{"formula": "clean TiN(100) vs. a-SiO₂ with 4.1 OH/nm²", "case": "initial uptake of tetrakis(dimethylamido)molybdenum after the inhibitor aniline (100 Pa; a layer with a one-molecule gap in each cell wherever it stays), at 10 Pa precursor", "xc": "transition-state theory on r2SCAN+rVV10 (no better than guessing on published processes)", "remark": "this method missed its lab check on sticking probabilities; first steps on ideal surfaces, not a film's selectivity; one patch of a glass that a learned potential made; the slab has a lower form; this approach missed its lab check on selectivity; uptake on SiO2 may be too high; uptake on TiN(100) is rough", "log₁₀ of the uptake-rate ratio of TiN(100) to SiO₂ at 150 °C": -22.1, "log₁₀ of the uptake-rate ratio of TiN(100) to SiO₂ at 250 °C": -19.9, "log₁₀ of the uptake-rate ratio of TiN(100) to SiO₂ at 350 °C": -18.4}